Simulation summary

| compound | symmetry | theory | remark | highest-frequency Γ mode without LO–TO splitting [1/cm] |
|---|---|---|---|---|
| orthorhombic chromium(III) phosphide | Pnma | r2SCAN meta-GGA | without LO-TO splitting | 389 |
| trigonal Ba5 Nb4 O15 | P-3m1 | r2SCAN meta-GGA | without LO-TO splitting | 849 |
| orthorhombic Ba2 Bi1 O5 Rb1 | Immm | r2SCAN meta-GGA | without LO-TO splitting | 553 |
| orthorhombic Cs1 Cu1 Np1 S3 | Cmcm | r2SCAN+rVV10 | without LO-TO splitting | 336 |